{"compound": "tetragonal Ni8Te", "space_group": "I4/mmm", "method": "DFT (LDA)", "near-Fermi-level density of states (DOS, window half-width ≈ 0.2 eV) [states/eV per atom]": 1.609, "spin polarization ratio near the Fermi energy [%]": -27.11, "maximum local spin moment [μ_B]": 0.201}
{"compound": "tetragonal Ir2LaB2C (100) surface", "space_group": "I4/mmm", "system": "3.8 Å thick film", "method": "rev-vdW-DF2", "remark": "doubtful", "near-Fermi-level density of states (DOS, window half-width ≈ 0.2 eV) [states/eV per atom]": 0.671}
{"compound": "BaPdSn3", "space_group": "I4mm", "system": "(100) surface, 9.8 Å film", "method": "DFT (r2SCAN)", "remark": "doubtful", "near-Fermi-level density of states (DOS, window half-width ≈ 0.2 eV) [states/eV per atom]": 0.412}
{"compound": "rhombohedral In2Ti2N (11-20) surface", "space_group": "R-3m", "system": "6.2 Å thick film", "method": "hybrid DFT (HSE06)", "near-Fermi-level density of states (DOS, window half-width ≈ 0.2 eV) [states/eV per atom]": 0.374}
{"compound": "rhombohedral AlSr (11-20) surface", "space_group": "R-3m", "system": "11.2 Å thick film", "method": "DFT (LDA)", "near-Fermi-level density of states (DOS, window half-width ≈ 0.2 eV) [states/eV per atom]": 0.930}
{"compound": "monoclinic Ga2Au8Sb (110) surface", "space_group": "C2/m", "system": "3.7 Å thick film", "method": "DFT (r2SCAN)", "near-Fermi-level density of states (DOS, window half-width ≈ 0.2 eV) [states/eV per atom]": 0.298}
{"compound": "hexagonal Bi3Au2 (0001) surface", "space_group": "P63/mmc", "system": "6.7 Å thick film", "method": "DFT (LDA)", "remark": "doubtful", "near-Fermi-level density of states (DOS, window half-width ≈ 0.2 eV) [states/eV per atom]": 0.815}
{"compound": "tetragonal Zn3Ni2Rh", "space_group": "P4/mmm", "method": "AM05", "near-Fermi-level density of states (DOS, window half-width ≈ 0.2 eV) [states/eV per atom]": 0.350}
{"compound": "monoclinic V2PdTe6", "space_group": "C2/m", "method": "DFT (LDA)", "near-Fermi-level density of states (DOS, window half-width ≈ 0.2 eV) [states/eV per atom]": 0.809, "spin polarization ratio near the Fermi energy [%]": 26.86, "maximum local spin moment [μ_B]": 1.119}
{"compound": "V2CoPd", "space_group": "P4/mmm", "system": "(110) surface, 5.5 Å film", "method": "DFT-PBEsol", "near-Fermi-level density of states (DOS, window half-width ≈ 0.2 eV) [states/eV per atom]": 1.117}
{"compound": "hexagonal ZnPdY (10-10) surface", "space_group": "P-62m", "system": "12.5 Å thick film", "method": "r2SCAN+D3(BJ)", "near-Fermi-level density of states (DOS, window half-width ≈ 0.2 eV) [states/eV per atom]": 0.732}
{"compound": "hexagonal Ga2Au2HfLa (11-20) surface", "space_group": "P-6m2", "system": "4.4 Å thick film", "method": "DFT (r2SCAN)", "near-Fermi-level density of states (DOS, window half-width ≈ 0.2 eV) [states/eV per atom]": 1.095}
{"compound": "rhombohedral Al4AgCo2Ir (11-20) surface", "space_group": "R-3m", "system": "6.3 Å thick film", "method": "DFT-PBEsol", "remark": "doubtful", "near-Fermi-level density of states (DOS, window half-width ≈ 0.2 eV) [states/eV per atom]": 0.632}
{"compound": "orthorhombic Al4PtCa (110) surface", "space_group": "Cmcm", "system": "12.1 Å thick film", "method": "HISS", "near-Fermi-level density of states (DOS, window half-width ≈ 0.2 eV) [states/eV per atom]": 0.260}
{"compound": "tetragonal MoTa6 (101) surface", "space_group": "I4/mmm", "system": "9.6 Å thick film", "method": "WC", "near-Fermi-level density of states (DOS, window half-width ≈ 0.2 eV) [states/eV per atom]": 0.904}
{"compound": "Sb3Se4", "space_group": "R-3m", "method": "DFT (LDA)", "near-Fermi-level density of states (DOS, window half-width ≈ 0.2 eV) [states/eV per atom]": 0.452, "elastic stiffness constant C11 [GPa]": 70.84, "elastic stiffness constant C12 [GPa]": 65.20, "elastic stiffness constant C13 [GPa]": 39.18, "elastic stiffness constant C33 [GPa]": 56.36, "elastic stiffness constant C44 [GPa]": 26.72}